Computed values

We ran PBE on GaCd3 in R-3m and found that its density of states within about 0.2 eV of the Fermi level is 0.359 states/eV per atom and its mean Fermi velocity is 9.300 10⁵ m/s.
When fluorite-type CoSi2 in Fm-3m is calculated with PBE, the density of states within about 0.2 eV of the Fermi level is 0.354 states/eV per atom and the mean Fermi velocity is 7.316 10⁵ m/s.
When MgTl3 in P63/mmc (-3% uniaxial strain parallel to [11-20]) is calculated with PBE (remark: doubtful), the density of states within about 0.2 eV of the Fermi level is 0.501 states/eV per atom.
We ran vdW-DF-cx on WNbSe4 in P-6m2 and found that its density of states within about 0.2 eV of the Fermi level is 0.468 states/eV per atom.
When Zr3HfCN3 in P3m1 (shear strain of +1.5% between the [1-100] and [0001] directions) is calculated with SCAN, the density of states within about 0.2 eV of the Fermi level is 0.254 states/eV per atom.
When TiTa in R-3m is calculated with PBE, the density of states within about 0.2 eV of the Fermi level is 1.546 states/eV per atom, the mean Fermi velocity is 4.022 10⁵ m/s and the energy relative to the P-6m2 structure is -10.29 meV/atom.
When high-temperature Ir2LaSi2 (+1% uniaxial strain parallel to [001]) is calculated with PBEsol (remark: doubtful), the density of states within about 0.2 eV of the Fermi level is 0.608 states/eV per atom.
When Heusler Rh2CuSn in Fm-3m is calculated with LDA, the density of states within about 0.2 eV of the Fermi level is 0.370 states/eV per atom and the mean Fermi velocity is 5.400 10⁵ m/s.
When WHfSi4 in Amm2 is calculated with PBE+rVV10L, the density of states within about 0.2 eV of the Fermi level is 0.456 states/eV per atom.
When a free-standing 2D crystal of TiSnS2Se2 is calculated with RPBE, the density of states within about 0.2 eV of the Fermi level is 0.207 states/eV per atom.
We ran PBEsol on a free-standing 2D crystal of NbCrTe4 and found that its density of states within about 0.2 eV of the Fermi level is 0.458 states/eV per atom, its spin polarisation near the Fermi level is -15.35 % and its largest spin moment on one atom is 2.496 μB.
We ran LDA on NaAlSi in P4/nmm (+0.75% biaxial strain in the (001) plane) and found that its density of states within about 0.2 eV of the Fermi level is 0.140 states/eV per atom, its energy relative to the unstrained cell is 0.687 meV/atom and its mean in-plane stress, positive in tension is 0.823 GPa.
When Au2PtNi in P-6m2 is calculated with r²SCAN, the density of states within about 0.2 eV of the Fermi level is 0.707 states/eV per atom, the mean Fermi velocity is 5.028 10⁵ m/s, the spin polarisation near the Fermi level is -50.70 % and the largest spin moment on one atom is 0.843 μB.
We ran LDA on MnP-type PdSi in Pnma and found that its density of states within about 0.2 eV of the Fermi level is 0.271 states/eV per atom.
When Ta3ZrSi4 in Pm is calculated with PBE, the density of states within about 0.2 eV of the Fermi level is 0.490 states/eV per atom.
When Al2AgTi in Fm-3m is calculated with LDA (VWN), the density of states within about 0.2 eV of the Fermi level is 0.904 states/eV per atom, the mean Fermi velocity is 2.777 10⁵ m/s and the largest spin moment on one atom is 0.000 μB.
When Re3W in Pmma is calculated with PBEsol, the density of states within about 0.2 eV of the Fermi level is 0.854 states/eV per atom.
When PdHf2H2 in I4/mmm (+3% equibiaxial strain in (001), other strain components zero) is calculated with PBE, the density of states within about 0.2 eV of the Fermi level is 0.731 states/eV per atom and the mean in-plane stress, positive in tension is 7.801 GPa.
When Mn2AsCl in P4mm is calculated with LDA (remark: not the ground state), the density of states within about 0.2 eV of the Fermi level is 0.698 states/eV per atom, the mean Fermi velocity is 2.279 10⁵ m/s, the spin polarisation near the Fermi level is 63.01 % and the largest spin moment on one atom is 1.601 μB.
We ran PBEsol on B2 AlRh and found that its density of states within about 0.2 eV of the Fermi level is 0.276 states/eV per atom and its mean Fermi velocity is 5.629 10⁵ m/s.
When TaW2Mo3 in Pm (+1.5% uniaxial strain along [100]) is calculated with r²SCAN, the density of states within about 0.2 eV of the Fermi level is 0.407 states/eV per atom.
When CdSnPbSe3 in I4mm is calculated with RPBE, the density of states within about 0.2 eV of the Fermi level is 0.054 states/eV per atom.
When HfWNbN3 in Imm2 (at 16 GPa) is calculated with PBE, the density of states within about 0.2 eV of the Fermi level is 0.370 states/eV per atom.
When SnPbBa2O6 in P4/mmm is calculated with optB88-vdW+U (remark: doubtful), the density of states within about 0.2 eV of the Fermi level is 0.075 states/eV per atom.